| Compound | Symmetry | Case | Method | Mean persistent Co moment (DMFT) [μB] |
|---|---|---|---|---|
| Co$_{2}$KTe$_{2}$ | Cmmm | double counting: fixed, kelvin: 600 | PBEsol+DMFT at 600 K with a fixed double counting | 1.30 |